First-principles data

* YPt₂Si₂ (P4/nmm): PBEsol electronic DOS in a window of about ±0.2 eV centered on the Fermi energy 0.497 states/eV per atom
* TlAlSSe (R3m), (112̄0) surface plane, t_film = 3.7 Å: LDA ionization potential 5.90 eV